Sr<sub>2</sub>ZrRuO<sub>6</sub> (P4/mcc) / MS2 (remark: doubtful: it includes the strain energy of another functional's geometry) / energy relative to the I4/m order 20.40 meV/atom